Calculated properties

When a Ga atom (neighbours O at 1.85, 1.86 and 1.90 Å; H at 1.62 Å; nearest metal Ga at 2.83 Å; 1.62 Å from the defect) at an O vacancy holding one H (charge 0; as H on metal; the missing O was bonded to 2 Ga and 1 Zn; nearest metals Ga at 1.8 Å, Ga at 1.9 Å, Zn at 2.6 Å, Ga at 3.5 Å and Zn at 3.6 Å) in amorphous In-Ga-Zn oxide (In:Ga:Zn = 1:3:2) is calculated with LAK on r²SCAN geometries (remark: not checked against measurements; a learned potential made the glass; the isotropic part lacks core polarization; this form is never the stable one in HSE06), the a_iso for ⁶⁹Ga is 876 MHz, the principal value of A(⁶⁹Ga) with the smallest magnitude is 848 MHz, the principal value of A(⁶⁹Ga) with the second-largest magnitude is 849 MHz and the principal ⁶⁹Ga HFCC (largest in magnitude) is 930 MHz. When Cl-adsorbed Cu(110) (θ = 16.7 Cl/nm², initially adsorbate-free surface) (0.72 nm² supercell) is calculated with r²SCAN+rVV10 (remark: a rebuilt layer, which a real surface needn't reach; this method missed its lab check on level shifts), the E_vac − EF is 5.65 eV and the shift in work function (ΔΦ) caused by the surface modification is 1.10 eV. When V_O–N complex near the a-Al2O3/a-InGaZnO4 interface (depth in a-Al2O3 = 0.4 Å, relative to interface 2) is calculated with DFT (r2SCAN) (remark: one site in one model; includes a wider rearrangement of the stack; an unsure charge correction; a lower structure may be missing; not checked against measurements), the ΔE_pass relative to N2 molecules, EF at mid-gap of a-InGaZnO4 (negative = exothermic) is 2.25 eV and the energy change on passivation from NH3, evolving 3/2 H2, with the Fermi level at midgap of amorphous InGaZnO4 (exothermic < 0) is 3.24 eV. We ran rev-vdW-DF2 on an adlayer of Cp on Si-terminated TiSi(210) (axes b < c < a) (supercell area of 1.95 nm²) (remark: not checked against measurements; the surface itself rearranges) and found that its E_f per adsorbate at 3.1 nm⁻² (average, referenced to CH4(g) and H2(g)) is 4.87 eV, its E_f per adsorbate at 3.6 nm⁻² (average, referenced to CH4(g) and H2(g)) is 5.01 eV and its E_f per adsorbate at 4.1 nm⁻² (average, referenced to CH4(g) and H2(g)) is 5.16 eV. We ran DFT (PBEsol) on Pca2_1 Hf0.5Zr0.5O2:(La,Ce) with 12.5% La and 6.25% Ce on the cation sublattice and 3.12% charge-compensating V_O on the O sublattice (fully relaxed, single Hf13Zr13La4Ce2O62 SQS) (remark: not checked against measurements; the polar phase is strongly distorted) and found that its one third of the trace of the optical dielectric tensor is 5.41. We ran LAK on r²SCAN geometries on an In atom (neighbours O at 2.05, 2.10, 2.10, 2.18 and 2.35 Å; H at 2.30 Å; nearest metal Zn at 3.15 Å; 2.3 Å from the defect) at interstitial H (charge 0; as H on metal; nearest metals Zn at 1.8 Å, Zn at 2.0 Å, In at 2.3 Å, Ga at 2.7 Å and Ga at 3.1 Å) in non-crystalline InGaZnO4 formed by cooling at 270 kelvin per picosecond (remark: a learned potential made the glass; this form is never the stable one in HSE06) and found that its s-projected atomic spin population (PAW sphere) is -0.004 electrons, its α minus β p-electron population in the atom's PAW sphere is -0.006 electrons and its d component of the site-projected spin magnetisation (PAW sphere) is 0.001 electrons. We ran transition-state theory on ωB97M(2)//PBE0-D3(BJ) on the gas-phase reaction TiEt4 + H2O → TiEt3(OH) + C2H6 (remark: not checked against measurements; the barrier from the reactants' complex may be much higher) and found that its log10 of the rate per molecule in s⁻¹ at a co-reactant partial pressure of 100 Pa and 200 °C is 0.0, its log10 of the rate per molecule in s⁻¹ at a co-reactant partial pressure of 100 Pa and 300 °C is 0.2 and its log10 of the rate per molecule in s⁻¹ at a co-reactant partial pressure of 100 Pa and 400 °C is 0.4. We ran r²SCAN+rVV10 on (Li, Ga)-codoped w-ZnO with Li on 4.17% and Ga on 4.17% of cation sites (zero stress, single Zn44Li2Ga2O48 SQS, homogeneous polarization switching via the nonpolar h-BN-like phase) (remark: this method missed its lab check; real films switch at far lower fields) and found that its homogeneous-switching coercive field from the path's steepest slope, forward is 17.1 MV/cm and its Ec (intrinsic, max. path slope, backward) is 16.7 MV/cm. When a surface Ti atom (bonded to 8 Si, and to Cl of the adsorbate; level with the adsorbate-free surface's top heavy atom; one of 3 alike) beside reacted SiHCl3 (split into Cl2HSi (on Si and Ti) and Cl (on Ti)) on bare C54-TiSi2(001) (coverage 0.64 per nm²) is calculated with PBEsol ΔSCF on r²SCAN+rVV10 geometries (remark: its lab check passed, but had no case like this; the thin slab distorts; the surface is metastable, as it has a lower form; other products may be lower), the Ti 2p3/2 relative binding energy (substrate line set to zero) is 0.53 eV. When the gas-phase ligand exchange IrF6 + SiH2Cl2 → IrHF5 + SiHCl2F is calculated with CCSD(T)//ωB97X-D3(BJ) (remark: not checked against measurements; strong spin-orbit coupling is left out), the reaction enthalpy ΔHr (298 K) is -166.3 kJ mol⁻¹. When gaseous Hf(EtCp)(NMe2)3 (name: tris(dimethylamido)(ethylcyclopentadienyl)hafnium) is calculated with binary-encounter-Bethe (BEB) theory on Hartree-Fock orbitals with an ωB97M-V threshold (remark: not checked against measurements; Hartree-Fock's electronic state may differ from DFT's), the rate coefficient for ionization by electron impact (Maxwell–Boltzmann distribution, k_BT_e = 2 eV) is 1.7e-15 m³/s, the rate coefficient for ionization by electron impact (Maxwell–Boltzmann distribution, k_BT_e = 3 eV) is 1.1e-14 m³/s, the rate coefficient for ionization by electron impact (Maxwell–Boltzmann distribution, k_BT_e = 5 eV) is 6e-14 m³/s and the rate coefficient for ionization by electron impact (Maxwell–Boltzmann distribution, k_BT_e = 10 eV) is 3e-13 m³/s. When gaseous Co(C2H4) (name: (ethylene)cobalt) is calculated with ωB97M-V//ωB97X-D3(BJ) (remark: not checked against measurements; the double hybrid and the other functionals disagree; a ground state's spin is unsure; spin-contaminated), the vertical ionization potential is 6.04 eV. When orthorhombic Ni3Mo [#59] (orientation average, monocrystalline, completely diffuse surface scattering, lattice constant a < b) is calculated with r²SCAN + a Boltzmann size-effect model (remark: not checked against measurements; its bulk resistivity comes from a calculation that missed its lab check), the 295 K resistivity of a square nanowire, 5 nm × 5 nm cross-section is 80.7 micro-ohm cm, the 295 K resistivity of a square nanowire, 10 nm × 10 nm cross-section is 58.2 micro-ohm cm, the 295 K resistivity of a square nanowire, 20 nm × 20 nm cross-section is 47.2 micro-ohm cm and the 295 K resistivity of a square nanowire, 50 nm × 50 nm cross-section is 41.0 micro-ohm cm. We ran HISS on a near-interface O vacancy at Al2O3 on cation-terminated In0.5Ga0.5As(001) (5.8 Å into the amorphous Al2O3 from interface 2, the lower cation-terminated (001) face of In0.5Ga0.5As against Al2O3, at a site bonded to 3 Al) (remark: one site in one model; a nearby site is lower; a lower state of another sort isn't counted; not converged with the cell's size; a lower structure may be missing; the same calculation in HSE06 missed its lab check) and found that its ε(+2/0) − E_VBM, In0.5Ga0.5As is 0.77 eV. We ran hybrid DFT (HSE06) on a v(In)-Mg(In) pair in bixbyite indium(III) oxide [#206] (charge 0, spin 1, on the In site with 6 O at a mean 2.18 Å and the In site with 6 O at a mean 2.19 Å, about C1 symmetry, nucleus: In with 5 O at 2.09 to 2.16 Å, 3.71 Å from the atom with the most spin) (remark: the isotropic part lacks core polarization) and found that its Fermi contact hyperfine parameter a of ¹¹⁵In is -9.41 MHz and its ¹¹⁵In anisotropic HF coupling A_aniso (A∥ = A_iso + 2A_aniso) is 0.72 MHz. We ran transition-state theory on HSE06-D3(BJ)//r²SCAN+rVV10 on the reaction O-H* + Hf(NMe2)4 → O-Hf(NMe2)3* + HNMe2 (Hf(NMe2)4 = tetrakis(dimethylamido)hafnium) at a full inhibitor layer of ethanethiol (bound by EtSH + OH* → C2H5S* + H2O; 3.3 per nm²) on amorphous HfO2 with 6.7 OH per 100 Å² of surface (A = 1.19 nm², P = 10 Pa) (remark: not checked against measurements; from a constrained structure, not a true saddle; one patch of a glass that a learned potential made; with estimated vibrations) and found that its log10 of the net rate per site in s⁻¹ at 150 °C, ignoring competing reactions is -8.1, its log10 of the net rate per site in s⁻¹ at 250 °C, ignoring competing reactions is -7.6 and its log10 of the net rate per site in s⁻¹ at 350 °C, ignoring competing reactions is -7.2. We ran r²SCAN+rVV10 on dichlorodimethylsilane adsorbed on amorphous Si3N4 with 4.3 NH2 and 4.3 NH per nm² (1.16 nm² cell) (remark: one patch of a glass that a learned potential made; the slab has a lower form) and found that its supercell dipole moment change due to adsorption, positive when the positive end points to the vacuum is -0.67 e Å, its vibrational zero-point term in the adsorption energy is 0.05 eV and its entropy change on adsorption (harmonic approximation, 250 °C, 1 bar) is -177 J/(mol K). We ran CCSD(T)//ωB97X-D3(BJ) on the gas-phase EI fragmentation GaCl2I + e⁻ → [GaClI]⁺ + Cl + 2e⁻ (remark: not checked against measurements) and found that its thermodynamic energy threshold E_thr at 0 K is 11.75 eV. When Al_Ti in Ti5Si3(0001) (Si/Ti-terminated, site depth 5.1 Å) is calculated with BEEF-vdW on rescaled rev-vdW-DF2 geometries (remark: the same calculation in rev-vdW-DF2 missed its lab check on pure metals; run without spin, though it may be magnetic), the formation energy of substitutional Al on the Ti site (referenced to the elemental solids) is 1.25 eV. When Hf0.5Zr0.5O2:Ca (Pca2₁, 6.25% cation-site substitution, 3.12% of O sites vacant for charge balance) ((111) film, 0% biaxial strain, one Hf15Zr15Ca2O62 SQS) is calculated with DFT (LDA) (remark: not checked against measurements), the calculated bandgap (counting any defect levels) is 3.52 eV. When Ru3(CO)12(cr) (molecular solid crystallizing in P21/c, primitive cell containing 4 formula units) is calculated with rev-vdW-DF2, the mass per unit volume is 2.545 g/cc, the unit cell dimension along the unique axis is 14.691 Å and the wavenumber of the lowest-lying optical phonon at the Brillouin zone center is 22 cm-1. We ran DD-PBE0 on r²SCAN geometries on amorphous SiO2 with one added Cs atom (charge state +1, averaged over cells) (remark: the same calculation in r2SCAN missed its lab check; a learned potential made the glass) and found that its overall barrier to travel 10 Å from the most stable position is 1.83 eV. When an O atom (bonded to 1 Ga and 2 Zn; 3.42 Å from the defect) at an O vacancy holding two H (charge +2; as one H on metal and a hydroxyl; the missing O was bonded to 1 Ga and 3 Zn; nearest metals Zn at 1.8 Å, Zn at 1.9 Å, Zn at 2.1 Å, Ga at 2.4 Å and In at 3.4 Å) in amorphous InGaZnO_x (In/Ga/Zn molar ratio 1/2/1) is calculated with DFT (r2SCAN) (remark: such values missed their lab check; a learned potential made the glass; the sign means little, as η is near 1), the ¹⁷O C_Q is 3.01 MHz and the η (EFG) is 0.91. When interstitial H near the interface of pseudomorphic Si0.5Ge0.5 on Si(001) (6.8 Å into the Si from interface 1, bonded to 2 Si at charge +1, bonded to 1 Si at charge -1) is calculated with hybrid DFT (HSE06) (remark: one site in one model; this method missed its lab check), the defect effective U parameter centered on charge state 0 is -0.29 eV.